Simulation summary

| compound | space group | system | theory | remark | result |
|---|---|---|---|---|---|
| monoclinic KSnFI₂ | P2₁/m | +3% equibiaxial strain in (001), other strain components zero | LDA | - | calculated lowest direct bandgap 2.372 eV |
| NbAs2 | C2/m | +3% biaxial strain in the (100) plane | r2SCAN | - | elastic strain energy 25.25 meV per atom; avg. in-plane stress (+ = tension) 7.091 GPa |
| monoclinic PNO₂F₆ | C2/m | at 1 gigapascals | rVV10 | - | mean atomic volume 11.4 Å³/atom |
| orthorhombic MgHg₂S₃ | Cmc2₁ | - | optB86b-vdW | doubtful: it includes the strain energy of another functional's geometry | E_form -0.64 eV atom⁻¹ |
| monoclinic MgY₂F₈ | C2/m | - | B3LYP | without LO-TO splitting | ω_max(Γ) 591 cm⁻¹ |
| orthorhombic CoGe₂ | Pnnm | constrained to the IrGe₂ lattice | HSE12s | - | lowest zone-centre optic mode frequency (negative when imaginary) 15.92 cm⁻¹ |
| Ga2ZnSnN4 | Pm | - | HSE06 | - | calculated E_gap 1.51 eV |
| cubic RuCuAl₆ | Fm-3m | - | PBEsol | - | Voigt–Reuss–Hill shear modulus 29.09 GPa; Young's modulus E in the Hill approximation 81.13 GPa; elastic constant C11 206.7 GPa; elastic constant C12 88.84 GPa; elastic constant C44 17.37 GPa; Poisson's ratio (Voigt–Reuss–Hill average) 0.395 |
| tetragonal NaCuC₂ | P4/mmm | under uniaxial strain of -0.5% in the [100] direction | GW (G0W0@r²SCAN) | - | calculated E_gap 2.02 eV |
| Cs3SO4Cl | P-43m | - | HSE06 | - | calculated density 3.401 g/cc; mean NN distance 2.243 angstrom; cell length a 6.374 angstrom; ⟨d_NN⟩ (Cl site, 6-fold coordination) 3.187 angstrom |
| hexagonal Sc₃RuRh₂Ga₃ | P-62m | - | r2SCAN | - | cell length a 7.304 angstrom; cell length c 3.203 angstrom; calculated density 7.303 g/cc; mean NN distance 2.663 angstrom |
| tetragonal WFeIrRh | I-4m2 | - | PET-OMat-S (machine-learned potential) | - | mean atomic volume 14.1 Å³/atom |
| rhombohedral Pt₃Cu₂ | R-3m | - | HSEsol | doubtful: the average over energy may be far from the value at the Fermi level itself, and can even change the other way | N(E) within ~0.2 eV of E_F 0.471 states/eV per atom |
| tetragonal AgCuGa₂Se₄ | I-4 | at 4 gigapascals | PBE0-1/3 | - | mean atomic volume 22.1 Å³/atom |
| GaAlBP3 | C2221 | - | TASK | - | effective mass of electrons 0.32 m₀ |
| monoclinic Sn₂PbGeSe₈ | P2/m | - | rVV10 | - | E_form -0.17 eV atom⁻¹ |